{"formula": "HfZrO4", "sg": "Pc", "case": "Au on Hf's site, polar orthorhombic phase, Hf and Zr in alternate (001) planes, charge 0, spin 1/2, about C1 symmetry, nucleus: Zr with 7 O at 2.02 to 2.26 Å, 2.13 Å from the atom with the most spin", "xc": "r2SCAN on HSE06 geometries", "remark": "hardly checked against measurements for such a metal; the isotropic part lacks core polarization; in a test radical the isotropic part was over 25% off the all-electron value", "⁹¹Zr anisotropic hyperfine coupling constant b (A∥ = a + 2b) [MHz]": 0.21}
{"formula": "a shorted capacitor of tetragonal (P4mm) BaTiO3 (001) between Fe(001) electrodes", "case": "16 cation planes thick, ending in TiO2 below and BaO above, bcc Fe strained to fit the film, abrupt single-domain model, polarized away from the top interface, planes counted from the interface that the polarization points away from", "xc": "r2SCAN+rVV10", "remark": "not checked against measurements", "polar cation–anion off-centring along the film normal in cation layer 1 [Å]": 0.31, "polar cation–anion off-centring along the film normal in cation layer 2 [Å]": 0.12, "polar cation–anion off-centring along the film normal in cation layer 3 [Å]": 0.15, "polar cation–anion off-centring along the film normal in cation layer 4 [Å]": 0.14, "polar cation–anion off-centring along the film normal in cation layer 5 [Å]": 0.13, "polar cation–anion off-centring along the film normal in cation layer 6 [Å]": 0.14}
{"formula": "Si (Fd-3m) with In on 0.781% of the Si sites (3.9×10²⁰ cm⁻³)", "case": "periodic array of neutral dopants, at the undoped r2SCAN lattice", "xc": "r²SCAN", "remark": "not checked against measurements", "Δ(E_VBM − E_F) on switching on spin-orbit coupling for the pristine host in the rigid-band approximation (RBA) at the same p-type carrier density [eV]": 0.015}
{"formula": "gallium nitride", "case": "Mn–vacancy complex (Mn_Ga–V_Ga), charge -3, spin 2, about Cs symmetry, nucleus: Ga with 4 N at 1.92 to 1.96 Å, 3.24 Å from the atom with the most spin, mean of 2 alike", "xc": "r2SCAN on HSE06 geometries", "remark": "may be spin-contaminated", "⁶⁹Ga nuclear quadrupole coupling eQV_zz/h [MHz]": -9.97, "net spin within the atom's Voronoi cell [electrons]": 0.008}
{"formula": "amorphous Ga2O3", "case": "O atom (bonded to 3 Ga; 2.41 Å from the defect) at an O vacancy with one H 2.6 Å away (charge -1; as H on metal; the missing O was bonded to 4 Ga; the metals nearest to the vacant site are Ga at 1.5 Å, Ga at 1.8 Å, Ga at 2.3 Å, Ga at 2.3 Å and Ga at 3.3 Å)", "xc": "HSE06 on r2SCAN geometries", "remark": "such values missed their lab check; a learned potential made the glass; metals trap two of the electrons", "electric quadrupole coupling constant C_Q of the O-17 nucleus [MHz]": 5.75}
{"formula": "interstitial B at the metastable form of the coincidence interface of C54 TiSi2(001) with N-terminated TiN(111)", "case": "area per solute 1.38 nm², commensurate at 7:19 surface cells, twist angle of 4.2°, in-plane strains of -3.1% and -3.6% in TiN, lattice axes labelled a < b < c", "xc": "PBEsol", "remark": "not checked against measurements; an idealized interface, with no sites tried inside the TiN; the clean interface may be only metastable", "most negative segregation energy from an interstitial site in bulk TiSi2 (negative if segregation is favoured) [eV]": -0.94}
{"formula": "OH-terminated α-cristobalite SiO2(101) with 4.9 OH nm⁻² as single silanols", "case": "reaction O-In(NMe2)2* + NH3 → O-In(NH2)(NMe2)* + HNMe2 (co-reactant's ligand exchange; following O-H* + In(NMe2)3 → O-In(NMe2)2* + HNMe2; the grafted In is bonded to one O and one OH of the surface), simulation box cross-sectional area: 1.63 nm2", "xc": "RPBE//r2SCAN+rVV10", "remark": "r2SCAN+rVV10 missed its lab check on barriers; a barrierless path may exist; a higher saddle may lie on the way; a lower path may exist; the path ends above the lowest product, and the step's own rise may be far lower; the saddle covers only a later part of the step; the starting surface has a lower form", "largest energy rise from any state to any later state along the reaction coordinate, including product desorption [eV]": 0.75}
{"formula": "HCl-modified Ge(100) (6.3 HCl nm⁻² added to the bare p(2×2) buckled-dimer surface)", "case": "recoil ejection of GeHCl2 from the surface, single trajectory, recoil energy 3.146 eV, whole GeHCl2 group kicked along the outward surface normal, 1 Ge–Ge bond to the surface, group's Ge atom 1.80 Å below the topmost atom, 1.28 nm² cell, 0 K", "xc": "r2SCAN molecular dynamics", "F_restoring on GeHCl2 at t = 27.19 fs [eV/Å]": 1.49, "F_restoring on GeHCl2 at t = 55.79 fs [eV/Å]": 1.56, "F_restoring on GeHCl2 at t = 90.99 fs [eV/Å]": 1.43, "F_restoring on GeHCl2 at t = 139.39 fs [eV/Å]": 1.22, "F_restoring on GeHCl2 at t = 229.59 fs [eV/Å]": 0.30}
{"formula": "In2O3 with an amorphous structure", "case": "O atom (bonded to 4 In; 2.56 Å from the defect) at an O vacancy (charge +2; the missing O was bonded to 3 In; nearest metals In at 2.2 Å, In at 2.4 Å, In at 2.6 Å, In at 3.0 Å and In at 3.4 Å)", "xc": "LAK on r2SCAN geometries", "remark": "such values missed their lab check; a learned potential made the glass", "electric quadrupole coupling constant C_Q of the O-17 nucleus [MHz]": 1.59}
{"formula": "MeCp(ads) → cyclo[C(CH2)CHCHCHCH](ads) + H(ads) on Rh(100)", "xc": "r2SCAN+rVV10//rev-vdW-DF2", "remark": "not checked against measurements", "energy of reaction with all species adsorbed separately [eV]": -0.43}
{"formula": "bare tetragonal SrTiO3(001), TiO2-ended", "case": "ordered monolayer of the amine C12H27N (R-NH2 → RNH2*, R = dodecyl), 3.3 molecules per nm², 1 per cell", "xc": "rev-vdW-DF2", "n(gauche) for the tail bonds [per cell]": 0, "average number of bonds formed with the substrate [per molecule]": 1, "molecule–substrate bond length d(N–Ti) [Å]": 2.24}
{"formula": "a-InZnO (In:Zn = 1:3)", "case": "O atom (bonded to 1 In and 3 Zn at 1.95 to 2.25 Å), defect-free quenched configuration #7", "xc": "LAK on r2SCAN geometries", "remark": "such values missed their lab check; a learned potential made the glass", "electric quadrupole coupling constant C_Q of the O-17 nucleus [MHz]": -2.55}
{"formula": "a-GaZnO (Ga:Zn = 1:5)", "case": "Zn atom (bonded to 4 O; 3.40 Å from the defect) at interstitial H (charge -1; as a hydroxyl; nearest metals Zn at 2.5 Å, Zn at 2.5 Å, Zn at 3.3 Å, Zn at 3.4 Å and Zn at 3.6 Å)", "xc": "r²SCAN", "remark": "not checked against measurements; a learned potential made the glass; it may ionize in a larger cell; metals trap two of the electrons, and in HSE06 such forms are almost never as stable as charge +1; without the cell's charged background, about 0.2 eV higher per unit of positive charge; with the core hole its sign may differ", "Zn 1s BE shift (initial state only) vs. mean Zn BE of the defect-free film [eV]": 0.02, "ΔE_B(Zn 1s, initial state) with respect to the same site in the defect-free cell [eV]": 0.04}
{"formula": "GaSb", "sg": "F-43m", "case": "S on Sb's site at the Sb core of the 30° Shockley partial, Burgers vector 1/6⟨112⟩, line along ⟨110⟩, glide plane (111), core structure: glide set, with its core atoms paired along the line, one defect per 17.3 Å of line", "xc": "r²SCAN", "distance between S and its closest neighboring atom at the core, charge -1 [Å]": 2.37, "Löwdin Q(S), core site, charge state -1 [e]": -0.20, "distance of the lowest-energy site from the dislocation core centre, charge state -1 [Å]": 1.2, "Voronoi excess volume, before segregation, of its most favourable core site at charge -1 [%]": 8.0}
{"formula": "interstitial O near the interface of amorphous Al2O3 on amorphous In3GaZn2O8", "case": "2.6 Å into the amorphous In3GaZn2O8 from interface 2, bonded to 1 O + 1 Zn at charge +1, bonded to 1 Ga + 1 In + 1 Zn at charge -2", "xc": "r²SCAN", "remark": "one site in one model; its depth differs with its charge; the same calculation in HSE06 missed its lab check", "effective correlation energy U for defect charge q = -1 [eV]": 0.10}
{"formula": "TiSi2 by thermal atomic layer deposition, TiBr4, SiHCl3, H2 (ABC sequence), on Si-terminated C49-TiSi2(021) (axes a < c < b)", "case": "doses: 10 Pa for 2 s then 100 Pa for 10 s then 100 Pa for 10 s, with 5 s purges", "xc": "a mean-field microkinetic model on optB88-vdW//rev-vdW-DF2 (worse than guessing on published processes)", "remark": "this model missed its lab check; some by-products' volatility is assumed; saturation is unsure, as dense layers rebuild the surface; etching; that may be false, as this functional puts deposition too far uphill", "net GPC (Si, 400 °C) [atoms/nm²]": -0.86, "net GPC (Ti, 400 °C) [atoms/nm²]": -0.43}